{"formula": "Rb2S2Te", "sg": "Cmc21, orthorhombic", "xc": "B3PW91", "computed energy band gap [eV]": 2.4}
{"formula": "Y2AlInO6", "sg": "P21/c", "xc": "r2SCAN+rVV10", "computed energy band gap [eV]": 4.9}
{"formula": "HfNbF6", "sg": "Fm-3m", "xc": "vdW-DF3-opt2", "remark": "doubtful: a missing or small moment may come from starting with too little spin, or none", "computed energy band gap [eV]": 0.0}
{"formula": "Al2AsIn2N3", "sg": "Pmm2, orthorhombic", "xc": "PBEsol", "computed energy band gap [eV]": 0.0}
{"formula": "NiGeF6", "sg": "R-3", "xc": "r2SCAN-L", "computed energy band gap [eV]": 2.6}
{"formula": "ordered Sc0.25In0.5Al0.25N", "sg": "R3m, rhombohedral", "case": "ε_biax = -1% in the (0001) plane", "xc": "GW (G0W0@PBEsol)", "computed energy band gap [eV]": 2.5}
{"formula": "BeCaSSe", "sg": "P3m1, trigonal", "xc": "HSE06@PBE", "computed energy band gap [eV]": 2.5}
{"formula": "bromellite (BeO)", "case": "uniaxially strained by +2% along [11-20]", "xc": "HSE06", "computed energy band gap [eV]": 9.4, "observed": "unstrained BeO (P63mc): band gap = 10.6 eV"}
{"formula": "zincblende InN", "case": "uniaxially strained by +2% along [110]", "xc": "HSE06", "computed energy band gap [eV]": 0.4, "observed": "unstrained InN (zincblende, F-43m): band gap = 0.61 eV (direct)"}
{"formula": "Rh2As", "sg": "Fm-3m", "xc": "HSE06", "computed energy band gap [eV]": 0.0}
{"formula": "ZrNbVN3", "sg": "Cm", "case": "on the lattice of TaNbVN3", "xc": "HSE06", "computed energy band gap [eV]": 0.0}
{"formula": "Au4HfMn", "sg": "C2/m, monoclinic", "case": "[010]–[100] shear strain: +4.5%", "xc": "LDA", "computed energy band gap [eV]": 0.0}